DFT results

Sc3InAl2N6 (P3m1), at 8 GPa | PBEsol | lowest optical-branch frequency at the BZ center (negative for an imaginary mode) 99.12 1/cm
Zn$_{5}$S$_{2}$SeTe$_{2}$ (R3m) | MACE-MPA-0 (machine-learned potential) | lowest optical-branch frequency at the BZ center (negative for an imaginary mode) 29.50 1/cm
GaInN$_{2}$ (Pmc2$_{1}$), uniaxial [010] strain of -0.75% | PET-MAD-S 1.6 (machine-learned potential) | lowest optical-branch frequency at the BZ center (negative for an imaginary mode) 93.32 1/cm
Pt$_{2}$Co$_{3}$Mn$_{5}$ (P4/mmm) | MACE-MPA-0 (machine-learned potential) | lowest optical-branch frequency at the BZ center (negative for an imaginary mode) 63.98 1/cm
Na$_{3}$PS$_{2}$Se$_{2}$ (Fmm2) | PET-OMAD-S (machine-learned potential) | lowest optical-branch frequency at the BZ center (negative for an imaginary mode) 71.33 1/cm
scandium aluminate (ScAlO$_{3}$) (C2/m) | MACE-MPA-0 (machine-learned potential) | lowest optical-branch frequency at the BZ center (negative for an imaginary mode) 117.2 1/cm
vanadium disulfide (VS$_{2}$), 2D slab, +3% in-plane uniaxial strain perpendicular to the shortest lattice vector | PBEsol | lowest optical-branch frequency at the BZ center (negative for an imaginary mode) 237.4 1/cm
Cu$_{3}$MoTi$_{2}$ (P3m1) | PET-OMat-S (machine-learned potential) | lowest optical-branch frequency at the BZ center (negative for an imaginary mode) -64.26 1/cm
LiBaF3 (Pm-3m), +1.5% shear strain between [110] and [001] | MACE-MPA-0+D3(BJ) (machine-learned potential) | lowest optical-branch frequency at the BZ center (negative for an imaginary mode) 126.0 1/cm
Ga5NP4 (R3m) | MACE-MPA-0 (machine-learned potential) | lowest optical-branch frequency at the BZ center (negative for an imaginary mode) 53.26 1/cm
ZnCdSe$_{2}$ (P3m1) | PBE+D4 | lowest optical-branch frequency at the BZ center (negative for an imaginary mode) 35.06 1/cm
molybdenum disulfide (MoS$_{2}$), 2D slab, strained +0.8% along both in-plane axes | PBEsol | lowest optical-branch frequency at the BZ center (negative for an imaginary mode) 282.8 1/cm
WTi (Pm$\bar{3}$m), uniaxial [111] strain of +2.4% | r2SCAN | lowest optical-branch frequency at the BZ center (negative for an imaginary mode) 239.5 1/cm
ZrYCl$_{2}$, 2D slab, strained +2.4% along both in-plane axes | PET-MAD-S 1.6 (machine-learned potential) | lowest optical-branch frequency at the BZ center (negative for an imaginary mode) 70.61 1/cm
BaK3 (Fm-3m) | r2SCAN | lowest optical-branch frequency at the BZ center (negative for an imaginary mode) 57.42 1/cm
titanium monosilicide (TiSi) (Cmmm), (001)-plane biaxial strain: +1% | PBE | lowest optical-branch frequency at the BZ center (negative for an imaginary mode) 128.0 1/cm